Crystal; Case; Functional; Remark; Result
InGaZnO4 (amorphous, low density, 5.53 g/cm³); O atom (bonded to 1 In, 1 Ga and 1 Zn at 1.81 to 2.07 Å), defect-free, melt-quenched sample 2; HSE06 on r²SCAN geometries; "such values missed their lab check; a learned potential made the glass"; quadrupole coupling C_Q of ¹⁷O 5.09 MHz
amorphous phase of In-Ga-Zn-O with 1:2:1 cation stoichiometry; O atom (bonded to 1 In and 2 Ga at 1.90 to 2.06 Å), defect-free, melt-quenched sample 2; HSE06 on r²SCAN geometries; "such values missed their lab check; a learned potential made the glass"; quadrupole coupling C_Q of ¹⁷O 4.75 MHz
amorphous phase of In-Ga-Zn-O with 3:1:2 cation stoichiometry; "O atom (bonded to 1 In, 1 Ga and 1 Zn; 2.84 Å from the defect) at an O vacancy (charge +2; the missing O was bonded to 1 In and 3 Zn; nearest metals Zn at 2.2 Å, In at 2.3 Å, Zn at 2.5 Å, Zn at 2.5 Å and Zn at 3.4 Å)"; r2SCAN meta-GGA; "such values missed their lab check; a learned potential made the glass"; "quadrupole coupling C_Q of ¹⁷O 4.75 MHz; field-gradient asymmetry η 0.39"
amorphous phase of In-Ga-Zn-O with 4:1:1 cation stoichiometry; O atom (bonded to 1 In, 1 Ga and 1 Zn at 1.83 to 2.14 Å), defect-free, melt-quenched sample 4; HSE06 on r²SCAN geometries; "such values missed their lab check; a learned potential made the glass"; quadrupole coupling C_Q of ¹⁷O 5.07 MHz
amorphous phase of In-Ga-Zn-O with 4:2:3 cation stoichiometry; "O atom (bonded to 3 In; 3.03 Å from the defect) at interstitial H (charge -1; as a hydroxyl; nearest metals Zn at 2.6 Å, In at 2.6 Å, In at 2.7 Å, Ga at 2.8 Å and Ga at 3.1 Å)"; r2SCAN meta-GGA; "such values missed their lab check; a learned potential made the glass; it may ionize in a larger cell; metals trap two of the electrons, and in HSE06 such forms are almost never as stable as charge +1"; "quadrupole coupling C_Q of ¹⁷O 5.38 MHz; field-gradient asymmetry η 0.27"
a-InGaO (In:Ga = 1:2); "O atom (bonded to 2 In and 1 Ga; 3.79 Å from the defect) at interstitial H (charge +1; as a hydroxyl; nearest metals Ga at 2.3 Å, In at 2.5 Å, In at 2.5 Å, Ga at 2.7 Å and Ga at 2.9 Å)"; r2SCAN meta-GGA; "such values missed their lab check; a learned potential made the glass"; "quadrupole coupling C_Q of ¹⁷O 6.03 MHz; field-gradient asymmetry η 0.40"
a-InZnO (In:Zn = 5:1); "O atom (bonded to 3 In; 3.20 Å from the defect) at an O vacancy holding one H (charge +1; as H on metal; the missing O was bonded to 3 In and 1 Zn; nearest metals In at 2.0 Å, Zn at 2.5 Å, In at 2.6 Å, In at 2.8 Å and In at 3.0 Å)"; LAK on r²SCAN geometries; "such values missed their lab check; a learned potential made the glass"; quadrupole coupling C_Q of ¹⁷O 4.62 MHz
amorphous Ga2O3; "O atom (bonded to 3 Ga; 3.35 Å from the defect) at interstitial H (charge +1; as a hydroxyl; nearest metals Ga at 2.3 Å, Ga at 2.4 Å, Ga at 2.5 Å, Ga at 2.7 Å and Ga at 3.1 Å)"; HSE06 on r²SCAN geometries; "such values missed their lab check; a learned potential made the glass"; quadrupole coupling C_Q of ¹⁷O 5.72 MHz
amorphous In2O3; "O atom (bonded to 3 In; 3.18 Å from the defect) at an O vacancy holding two H (charge +2; as one H on metal and a hydroxyl; the missing O was bonded to 4 In; nearest metals In at 2.0 Å, In at 2.1 Å, In at 2.7 Å, In at 2.8 Å and In at 3.8 Å)"; r2SCAN meta-GGA; "such values missed their lab check; a learned potential made the glass"; "quadrupole coupling C_Q of ¹⁷O 5.28 MHz; field-gradient asymmetry η 0.78"
amorphous phase of In-Ga-Zn-O with 2:1:1 cation stoichiometry; "O atom (bonded to 3 In and 1 Ga; 2.95 Å from the defect) at an O vacancy holding two H (charge +2; as one H on metal and a hydroxyl; the missing O was bonded to 4 In; nearest metals In at 2.0 Å, In at 2.3 Å, In at 2.4 Å, In at 2.7 Å and In at 3.6 Å)"; HSE06 on r²SCAN geometries; "such values missed their lab check; a learned potential made the glass"; quadrupole coupling C_Q of ¹⁷O 2.89 MHz
amorphous phase of In-Ga-Zn-O with 1:3:2 cation stoichiometry; O atom (bonded to 1 In and 2 Ga at 1.85 to 2.13 Å), defect-free, melt-quenched sample 7; r²SCAN with semicore states; "such values missed their lab check; a learned potential made the glass"; quadrupole coupling C_Q of ¹⁷O 5.52 MHz
a-GaZnO (Ga:Zn = 1:1); O atom (bonded to 1 Ga and 3 Zn at 1.83 to 2.20 Å), defect-free, melt-quenched sample 2; HSE06 on r²SCAN geometries; "such values missed their lab check; a learned potential made the glass"; quadrupole coupling C_Q of ¹⁷O -1.52 MHz